Computed values

[DFT-PBEsol] Y3Ir2AgIn3 (space group P-62m), at 8 GPa: electronic DOS in a window of about ±0.2 eV centered on the Fermi energy = 0.620 states/eV per atom
[DFT-PBEsol] LiMgLa2Rh2Si4 (space group C222): electronic DOS in a window of about ±0.2 eV centered on the Fermi energy = 0.632 states/eV per atom
[mBEEF] GeP2O6F2 (space group P-3), using the TiP2O6F2 cell parameters (remark: doubtful): orientationally averaged effective hole mass (harmonic average) = 3.044 m₀
[DFT-r2SCAN] ZrTi5S8 (space group Cmmm), +3% uniaxial strain along [001]: volume per atom = 17.4 Å³/atom